Task: estimate the result of a mean-field microkinetic model on optB88-vdW//rev-vdW-DF2 (worse than guessing on published processes) for thermal ALD of Rh on Rh(100) from Rh(EtCp)(chd), then O3 (doses: 10 Pa for 2 s then 100 Pa for 10 s, with 5 s purges, chd: 1,3-cyclohexadiene) (remark: this model missed its lab check; the model has no sink for the precursor's carbon, so any that stays limits growth; saturation is unsure, as dense layers rebuild the surface; no growth of Rh, with solid RhO2 favoured; that may be false, as this functional puts deposition too far uphill).
Answer: net GPC (Rh, 100 °C) 0.00 atoms/nm²